Task: estimate the r2SCAN-D4/SMD//B3LYP-D4 result for the aqueous H2O + Si(OH)3(OB(OH)2) reaction that gives B(OH)3 + Si(OH)4 (undissociated molecules at 1 mol/L in pure water, no explicit solvent) (remark: checked against only a few measurements).
Answer: Gibbs free energy of reaction at 25 °C -11.2 kJ/mol

Task: estimate the optB88-vdW//PBE0-D3(BJ) result for the gas-phase reaction CH2CCHC(CH2)OH → CH2CCHCCH + H2O (remark: not checked against measurements).
Answer: reaction enthalpy at 298 K 138.6 kJ/mol